Simulation summary

When Sr2PdPtAs2 in Pc is calculated with optB88-vdW (remark: doubtful: it includes the strain energy of another functional's geometry), the mixing energy relative to SrPtAs and SrPdAs in the I41md structure is -1.697 meV atom⁻¹.